Computed values

At the r²SCAN+rVV10 and r²SCAN level, copper gold aluminum telluride (CuAuAl2Te4) [I-4] shows an elastic constant (C16) of 0.1 GPa.

According to r²SCAN, SnCd2GeP4 [I-4] has an elastic constant (C11) of 102 GPa, an elastic constant (C12) of 52.1 GPa, an elastic constant (C13) of 55.3 GPa, an elastic constant (C33) of 95.4 GPa, an elastic constant (C44) of 47.0 GPa and an elastic constant (C66) of 45.2 GPa.

At the r²SCAN level, lithium hexafluorosilicate [P321] shows an elastic constant (C11) of 109 GPa, an elastic constant (C12) of 37.1 GPa, an elastic constant (C13) of 27.6 GPa, an elastic constant (C33) of 83.0 GPa, an elastic constant (C44) of 25.9 GPa and an elastic constant (C14) of -1.1 GPa.

According to r²SCAN and HSE06, manganese silicon nitride [Pna2_1] has an elastic constant (C44) of 97.0 GPa, an elastic constant (C55) of 79.1 GPa and an elastic constant (C66) of 104 GPa.

At the r²SCAN level, K3O3N [I4cm] shows an elastic constant (C11) of 36.5 GPa, an elastic constant (C12) of 20.9 GPa, an elastic constant (C13) of 13.1 GPa, an elastic constant (C33) of 56.2 GPa, an elastic constant (C44) of 11.9 GPa and an elastic constant (C66) of 15.4 GPa.

According to r²SCAN, Zr2Pd2AlSb [I-42d] has an elastic constant (C11) of 196 GPa, an elastic constant (C12) of 96.4 GPa, an elastic constant (C13) of 94.7 GPa, an elastic constant (C33) of 192 GPa, an elastic constant (C44) of 68.0 GPa and an elastic constant (C66) of 67.4 GPa.

According to r²SCAN, Be4TeO7 [F-43m] has an elastic constant (C11) of 319 GPa, an elastic constant (C12) of 143 GPa and an elastic constant (C44) of 152 GPa.

According to r²SCAN, lanthanum magnesium niobium nitride (LaMg2NbN4) [Pmn2_1] has an elastic constant (C44) of 41.8 GPa, an elastic constant (C55) of 62.2 GPa and an elastic constant (C66) of 53.2 GPa.

According to r²SCAN+rVV10 and r²SCAN, Mg2Sn2As3P [C2] has an elastic constant (C44) of 33.3 GPa, an elastic constant (C55) of 22.4 GPa, an elastic constant (C66) of 35.7 GPa, an elastic constant (C15) of -10.5 GPa, an elastic constant (C25) of 0.9 GPa and an elastic constant (C35) of 9.7 GPa.

At the r²SCAN level, barium hafnium titanium nitride (Ba2HfTiN4) [P4mm] shows an elastic constant (C11) of 180 GPa, an elastic constant (C12) of 128 GPa, an elastic constant (C13) of 72.6 GPa, an elastic constant (C33) of 132 GPa, an elastic constant (C44) of 36.6 GPa and an elastic constant (C66) of 118 GPa.

At the r²SCAN+U and PBEsol+U level, tin vanadium sulfide (SnV4S8) [F-43m] shows an elastic constant (C46) of -0.2 GPa.

According to r²SCAN, scandium aluminum oxide (Sc3AlO6) [Cmc2_1] has an elastic constant (C11) of 355 GPa, an elastic constant (C12) of 79.7 GPa, an elastic constant (C13) of 102 GPa, an elastic constant (C22) of 293 GPa, an elastic constant (C23) of 98.4 GPa and an elastic constant (C33) of 399 GPa.

According to r²SCAN, potassium pentavanadate [P31m] has an elastic constant (C11) of 139 GPa, an elastic constant (C12) of 74.8 GPa, an elastic constant (C13) of 22.8 GPa, an elastic constant (C33) of 26.7 GPa, an elastic constant (C44) of 13.9 GPa and an elastic constant (C15) of 0.4 GPa.

At the r²SCAN level, germanium dioxide [Pna2_1] shows an elastic constant (C11) of 45.0 GPa, an elastic constant (C12) of 12.5 GPa, an elastic constant (C13) of 5.3 GPa, an elastic constant (C22) of 38.8 GPa, an elastic constant (C23) of 8.6 GPa and an elastic constant (C33) of 52.1 GPa.

According to r²SCAN, Cu6Zn3As4S12 [R3] has an elastic constant (C15) of 7.4 GPa.

At the r²SCAN and HSE06 level, BaCuSe2O6 [Pmn2_1] shows an elastic constant (C11) of 76.9 GPa, an elastic constant (C12) of 33.2 GPa, an elastic constant (C13) of 33.3 GPa, an elastic constant (C22) of 51.4 GPa, an elastic constant (C23) of 29.5 GPa and an elastic constant (C33) of 92.9 GPa.